Calculated properties

Formula; Symmetry; System; Functional; Remark; Surface energy γ [J m⁻²]
(10-10)-oriented Ru2Mo4NbTi surface; R-3m, no. 166; 3.8 Å film; hybrid DFT (HSE06); doubtful: it includes the strain energy of another functional's geometry; 2.58
(101)-oriented Rh4Sc5La surface; P4/mmm, no. 123; 12.6 Å film; r²SCAN+SOC; doubtful: it includes the strain energy of another functional's geometry; 1.75